| crystal | symmetry | method | ΔEf [eV atom⁻¹] |
|---|---|---|---|
| Ti4PbSiN2 | P2/m | DFT (PBEsol) | -1.11 |